With PBE0+D3(BJ)-ATM, we obtain for hafnium silicate [P6_3mc] a calculated direct band gap of 7.062 eV.

When unstrained BaTiO3 (P4mm) is measured, the smallest direct gap is 3.05 eV (298 K, optical absorption). Calculations on barium titanate [Amm2] ((100) biaxial strain, ε∥ = +2%, ε⊥ = 0) with PBE yield a calculated direct band gap of 2.903 eV.

With HSE06@PBE, we obtain for ZrSnO4 [P-4m2] a calculated direct band gap of 3.349 eV.

Calculations on CaCH2O3Cl [C2/m] with LDA yield a calculated direct band gap of 3.533 eV.

When AgI (F-43m) is measured, the band gap is 2.8 eV (zincblende). Calculations on gamma-silver iodide with LDA yield a calculated direct band gap of 1.045 eV.

With HSE06@PBE, we obtain for a two-dimensional (2D) nanosheet of gallium(II) sulfide (uniaxially strained in-plane by +0.75%, normal to a shortest lattice vector) a calculated direct band gap of 3.786 eV.

In the lab, MgTiO3 (R-3) shows a band gap of 3.7 eV (298 K). With GW (G0W0@PBEsol), we obtain for ilmenite magnesium titanate a calculated direct band gap of 5.807 eV.

With HSE06+D3(BJ), we obtain for MgZn5S6 [P3m1] a calculated direct band gap of 3.525 eV.